When antipolar orthorhombic (Pbca) ZrO2 co-doped with 6.25 cat.% Al and 6.25 cat.% V (fully relaxed, single Zr28Al2V2O64 SQS) is calculated with HSE06 on r²SCAN+rVV10 geometries (remark: not checked against measurements), the relative energy with respect to the monoclinic phase is 96.9 meV per formula unit.